First-principles data

Measurements on HfSiO4 (I41/amd) find a density of 6.97 g/cm³ (hafnon (zircon type)). According to DFT (r2SCAN), HfSiO4 [I41/amd] has a density of 6.97 g/cm³, an energy above competing phases of -41 meV/atom and a cohesive energy of 7.19 eV/atom.
At the DFT (r2SCAN) level, AsPtSr [P6_3/mmc] shows a density of 8.36 g/cm³, an energy above competing phases of 10 meV/atom, a cohesive energy of 4.60 eV/atom and a states at Fermi level of 0.63 per eV per atom.
At the DFT-PBE level, AuIO4 [C2/c] shows a density of 7.05 g/cm³, an energy above competing phases of 83 meV/atom and a cohesive energy of 2.91 eV/atom.
According to r2SCAN+rVV10, AsBeGaTe [P3m1] has a density of 5.19 g/cm³, an energy above competing phases of 26 meV/atom and a cohesive energy of 3.55 eV/atom.
According to r2SCAN+U, Al2CrMoO6 [R3] has a density of 5.13 g/cm³ and an energy above competing phases of 54 meV/atom.
According to DFT-PBE, B3F11Na2 [C2] has a density of 1.55 g/cm³ and a cohesive energy of 5.01 eV/atom.
According to DFT (r2SCAN), CdHfPd2 [Fm-3m] has a density of 12.09 g/cm³, an energy above competing phases of 2 meV/atom, a cohesive energy of 4.53 eV/atom and a states at Fermi level of 0.51 per eV per atom.
At the DFT-PBE level, LiBaVS4 [Ama2] shows a density of 2.95 g/cm³ and a cohesive energy of 4.36 eV/atom.
Experiment gives FeVO4 (phase not stated) a density of 3.65 g/cm³ (crystalline phase). At the PBE+U level, FeVO4 (iron(III) vanadate) [I-4] shows a density of 2.01 g/cm³.
According to r2SCAN+rVV10, Ca2H2O [P-3m1] has a density of 2.52 g/cm³ and a cohesive energy of 4.06 eV/atom.
At the DFT (r2SCAN) level, Cl6LiYb2 [P-31m] shows a density of 4.09 g/cm³, a cohesive energy of 3.97 eV/atom and a states at Fermi level of 1.13 per eV per atom.
When As2O3 (cubic, Fd-3m) is measured, the density is 3.865 g/cm³. When As2O3 (phase not stated) is measured, the cohesive energy is 4.16 eV per atom (heats of formation). At the DFT (r2SCAN) level, As2O3 (diarsenic trioxide) [Pnn2] shows a density of 4.69 g/cm³, an energy above competing phases of 181 meV/atom and a cohesive energy of 3.94 eV/atom.
According to DFT-PBE, CrTe2 (chromium ditelluride) [Fd-3m] has a density of 6.29 g/cm³, an energy above competing phases of 21 meV/atom, a cohesive energy of 3.15 eV/atom and a states at Fermi level of 0.63 per eV per atom.
As measured, HBO2 (cubic, P-43n) has a density of 2.486 g/cm³ (298 K). According to DFT (r2SCAN), HBO2 [Pna21] has a density of 2.64 g/cm³, an energy above competing phases of 38 meV/atom and a cohesive energy of 5.52 eV/atom.
According to DFT-PBE, BiCa3Cl3 [Pm-3m] has a density of 3.28 g/cm³, an energy above competing phases of 71 meV/atom and a cohesive energy of 3.60 eV/atom.
At the DFT (r2SCAN) level, BeKNbO4 [P6_3] shows a density of 3.13 g/cm³, an energy above competing phases of 100 meV/atom and a cohesive energy of 5.94 eV/atom.